DFT results

YMg4Ca in F-43m, no. 216, Mn_Mg, site fraction 1/16 by DFT-PBEsol => substitution energy 1.19 eV
ordered LiTa0.5Nb0.5O3 in R-3, no. 148 by DFT-PBE => cell volume per atom 10.9 A^3/atom